DFT results

According to DFT (r2SCAN), Zr0.7Sr0.3O1.7/4H-SiC (remark: a learned potential made the glass) has an insulator density of 4.948 g/cm³ and an insulator's optical permittivity of 3.960.
According to DFT (r2SCAN), crystalline TiVC2 on amorphous Al2O3 with 4.5 O/nm² between them (remark: a learned potential made the glass; this method failed its lab check) has an effective work function of 4.105 eV.
At the DFT (r2SCAN) level, crystalline Nb3Sc/ZrO2, with 2 O/nm² at the interface (remark: a learned potential made the glass) shows a work function of the parted electrode of 3.992 eV and a unrelaxed work of separation of 3.589 J/m².
According to r²SCAN+rVV10, an orthorhombic VB (010)/rhombohedral SrNiF6 (11-20) stack has a shortest distance across of 1.83 Å and an interface dipole of -3.50 eV.
Experimentally, Ag on SiC (3C) has a Schottky barrier for electrons of 0.4 eV (n-type, as-deposited contact). Experimentally, Ag on SiC (6H) has a Schottky barrier for holes of 1.15 eV (p-type, photoresponse). At the r²SCAN with HSE06 band edges level, 3C-SiC (110) contacted by Ag (remark: this method failed its lab check) shows an electron barrier of 0.70 eV and a hole barrier of 1.52 eV.
At the r²SCAN+rVV10 level, a rhombohedral Sb2Te2Se (0001)/cubic Gd2O3 (110) stack shows a work of separation of 0.44 J/m², a shortest distance across of 3.08 Å and an interface dipole of 0.47 eV.
According to r²SCAN+rVV10, a rhombohedral CuRhO2 (10-14)/trigonal TiS2 (0001) stack has a work of separation of 0.40 J/m², a shortest distance across of 2.23 Å and an interface dipole of -0.20 eV.
At the r²SCAN with hybrid band edges level, amorphous Al0.6P0.4O1.38N0.35 on GaN (remark: a learned potential made the glass; this method failed a lab check: barrier for electrons) shows an electron barrier of 3.406 eV.
According to r²SCAN+rVV10 with HSE06 band edges, tetragonal TaRu (101)/cubic BaZrO3 (100) (remark: this method failed a lab check: a barrier's change between two metals on one substrate) has an electron barrier of 0.85 eV and a hole barrier of 3.83 eV.
At the DFT (r2SCAN) level, ScZn on ZnO(0001) shows an interface energy of -3.87 J/m².
At the DFT (r2SCAN) level, interfacial phosphorus impurity on silicon lattice sites, NiSi(100) on Si(111) (0.65×10¹⁴/cm²) (remark: an idealized interface; this method failed its lab check) shows a shift of the electron barrier (doped less clean) of -0.02 eV.
At the r²SCAN+rVV10 with HSE06 band edges level, hexagonal Hf2S (10-10)/orthorhombic SrGd2O4 (100) (remark: this method failed a lab check: a barrier's change between two metals on one substrate; 4f levels left out) shows an electron barrier of 1.38 eV and a hole barrier of 3.71 eV.
According to r²SCAN with hybrid band edges, amorphous Al0.5Zr0.5O1.5N0.17 on 4H-SiC (remark: a learned potential made the glass) has a hole barrier of 1.819 eV.
At the r²SCAN+rVV10 with HSE06 band edges level, a film of Ir (001) on La2SiO5 (100) shows an electron barrier of 3.37 eV.
According to DFT (r2SCAN), InAs (110) contacted by VP4 has an interface energy of 0.98 J/m².
At the r²SCAN+rVV10 level, a tetragonal CuBS2 (101)/cubic HfO2 (110) stack shows a work of separation of 0.96 J/m², a shortest distance across of 1.90 Å and an interface dipole of 1.16 eV.